DFT results

r2SCAN gives Fe6 Ga1 Si1 (space group R-3m, #166) a density of 7.72 g/cm³, an energy above competing phases of 50 meV/atom, a cohesive energy of 4.56 eV/atom and a states at Fermi level of 0.73 per eV per atom.

r2SCAN+rVV10, for the best-conducting or the mean polarisation gives Bi2 In2 Sn3 (space group Pnnm, #58) an energy of the lowest plasmon for the best-conducting or the mean polarisation of 13.22 eV.

r2SCANh predicts that Al1 Bi3 O6 (space group Cmc2$_1$, #36) has a formation energy of -1.68 eV/atom.

r2SCAN+DMFT at 600 K with no U on the anions predicts that Ni1 O3 Pd1 (space group R-3, #148) (double counting: following, bands: r2scan, kelvin: 600, wavelength: 633) has a gap of the paramagnet in DMFT's optics of 1.3 eV, a reflectance at 633 nm by DMFT of 38 %, an absorption coefficient at 633 nm by DMFT of 26.2 per μm, a photon energy at which an insulator's absorption reaches 5 per μm by DMFT of 1.3 eV and a solar absorptance of a 200 nm film by DMFT of 69 %.

r2SCAN+rVV10 gives Ba1 F4 Pd1 (space group Cmc2$_1$, #36) a volume of 16.0 Å³/atom.

HSE06, on the structure from r2SCAN+U gives B6 Fe4 O13 (space group Cm, #8) an electronic permittivity of 2.88.

r2SCAN predicts that TlSbO2 (space group Pbcm) has a density of 7.03 g/cm³, an energy above competing phases of -27 meV/atom and a cohesive energy of 3.78 eV/atom.

r2SCAN+rVV10 predicts that Ni6 Sb5 Sm3 (space group Pmmn, #59) has a shear modulus of 39 GPa and a Young's modulus of 105 GPa.

r2SCAN predicts that Co3 Ni1 Si4 (space group R3, #146) has a logarithmic mean energy of the phonons that couple of 28.7 meV and a product of λ and the phonons' mean square energy in r2SCAN of 291 meV².

r2SCAN+DMFT at 600 K with a fixed double counting predicts that LiMnAu6 (space group Fm-3m) (double counting: fixed, bands: r2scan, kelvin: 600) has a resistivity's change with a tenth of the assumed scattering rate of 46 %.

PBEsol gives the (010) surface of Ta8MoGa2Sn (space group Cccm) a work function of 4.48 eV.

r2SCAN predicts that a F1 Po1 Tb1(110) slab (space group P2$_1$3, #198) has a surface energy of 0.42 J/m2.